DFT results

Pd4GeSi [P-6m2], at 6 GPa by DFT-PBE → mean atomic volume 14.4 Å3/atom
gray antimony (Sb), strained +6.75% in shear between [0001] and [11̄00] by DFT (LDA) → lowest q = 0 optical phonon frequency ν_opt (minus sign if imaginary) 65.01 cm⁻¹
Sn₃Ge₃N₈ [R3, rhombohedral], (0001) in-plane biaxial strain of -1.6% by HSE06@PBE → calculated energy band gap 2.00 eV
Ca₂HfSnO₆ [Amm2, orthorhombic] by r²SCAN0 → calculated Eg (direct) 6.077 eV
NaBaCeNbO₆ [F4̄3m, cubic] by MACE-MPA-0 (machine-learned potential) → mean atomic volume 15.5 Å3/atom
GaAl₂As₃ [Imm2, orthorhombic], -3.6% strain applied along the [100] axis by DFT-PBEsol (remark: doubtful) → effective mass of electrons 0.33 m0
wurtzite magnesium telluride, +1.6% strain applied along the [0001] axis by MACE-MPA-0 (machine-learned potential) → E(ε) − E(0) 1.410 meV atom⁻¹, stress along the uniaxial loading direction (positive for tension) 0.828 GPa
In₃Al₂GaSe₄Te₂, ultrathin sheet by PBE+D4 → E_vac − E_CBM 4.00 eV
VCo₂NiSi₂ [P2₁/m, monoclinic], uniaxial strain ∥ [001]: +1%, transverse dimensions constant by revPBE → mean density of states in a window of roughly ±0.4 eV centred on EF 0.875 states/eV per atom
Cd2Zn2S3Se [P3m1] by DFT-PBEsol → lowest q = 0 optical phonon frequency ν_opt (minus sign if imaginary) 35.12 cm⁻¹
lead monoselenide [Fm3̄m, cubic], fixed PbS cell by PET-MAD-S 1.6 (machine-learned potential) (remark: without LO-TO splitting) → highest-frequency Γ mode without LO–TO splitting 84 cm⁻¹; vs experimental value: unstrained PbSe (NaCl type, Fm-3m): zone-centre TO phonon 44 cm⁻¹ (77 K)
CdZnS₂ [R3m, rhombohedral], (101̄0) in-plane biaxial strain of -0.5% by DFT-PBEsol → mean atomic volume 21.8 Å3/atom